ordered LiTa0.5Nb0.5O3 in No. 146, nitrogen on the oxygen site (N_O) (site 1 of 2), 1 in 24 by GGA-PBE -> lattice constant a 5.256 Å, lattice constant c 14.49 Å, mean distance from the doped site to its 4 nearest neighbours 2.175 Å, change in volume per atom 0.434 %
NaBiF6 (sodium hexafluorobismuthate) in No. 225, (0 0 1) slab, 4.3 Å film by r²SCAN -> mean distance to the nearest neighbour 2.036 Å, distance between the film's outermost nuclei 3.963 Å
Hf2ZrS2Se4 in No. 8, arsenic on the sulfur site (As_S), 1 in 6 by LDA (remark: doubtful: it includes the strain energy of another functional's geometry) -> substitution energy 2.36 eV
rutile-type silica (0 0 1), 6.7 Å film by PW91 -> electron affinity 4.58 eV [expt.: SiO2 (amorphous): electron affinity 0.9 eV (300 K, approximate)]
CoCuO4 in Cmmm, Zn substituting for Cu, 1 in 4 by GGA-PBEsol -> substitution energy -0.91 eV
ordered AlP0.5As0.5 (11-20) in No. 160, 15.8 Å film by vdW-DF-cx -> calculated band gap 1.04 eV
ordered NiSi0.5Ge0.5 (0 1 0) in No. 26, 17.0 Å film by GGA-PBE -> work function 4.37 eV
NbMoSe4 in No. 187, antimony on the selenium site (Sb_Se) (next to 3 Mo), 25% Sb by rev-vdW-DF2 -> density of states within about 0.4 eV of the Fermi level 0.763 states/eV per atom
BiNbO4 in P2/c by MACE-MPA-0+D3(BJ) (machine-learned potential) -> formation energy -2.28 eV per atom
Hf2CN (11-20) in No. 166, 8.0 Å film by GGA-PBEsol -> density of states within about 0.2 eV of the Fermi level 0.265 states/eV per atom
η-AuSn4 (0 0 1) in No. 68, 6.5 Å film by GGA-PBE -> work function 4.05 eV
B11 TiCu (1 0 0), 7.8 Å film by r²SCAN -> work function 3.54 eV